First-principles data

Calculations on Lu at the Hf position next to W at the Hf position in monoclinic HfO2 (charge -1, spin 1, about C1 symmetry, nucleus: Hf with 7 O at 2.04 to 2.24 Å, 3.41 Å from the atom with the most spin) with r2SCAN on HSE06 geometries (remark: hardly checked against measurements for such a metal; the isotropic part lacks core polarization) yield a ¹⁷⁷Hf isotropic hyperfine parameter a_iso of 8.08 MHz and a ¹⁷⁷Hf anisotropic hyperfine parameter b (A∥ = a + 2b) of 0.23 MHz.
Calculations on the reaction Zr-O-H* + SiH3(NiPr2) → Zr-O-SiH3* + HNiPr2 (next cycle's ligand exchange; following O-H* + ZrCl4 → O-ZrCl3* + HCl and then O-ZrCl3* + H2O → O-ZrCl2(OH)* + HCl and then O-ZrCl2(OH)* + H2O → O-ZrCl(OH)2* + HCl and then O-ZrCl(OH)2* + H2O → O-Zr(OH)3* + HCl; the grafted Zr is bonded to one O and one OH of the surface) on α-cristobalite SiO2(101) with 4.9 single silanols per nm² (1.63 nm² cell) with transition-state theory on rev-vdW-DF2//r2SCAN+rVV10 (remark: r2SCAN+rVV10 missed its lab check on barriers; a higher saddle may lie on the way; the products lie above the transition state) yield a common logarithm of the barrier-crossing rate constant in s⁻¹, starting from an intermediate, T = 100 °C of 7.3, a common logarithm of the barrier-crossing rate constant in s⁻¹, starting from an intermediate, T = 200 °C of 8.2, a common logarithm of the barrier-crossing rate constant in s⁻¹, starting from an intermediate, T = 300 °C of 8.7 and a common logarithm of the barrier-crossing rate constant in s⁻¹, starting from an intermediate, T = 400 °C of 9.1.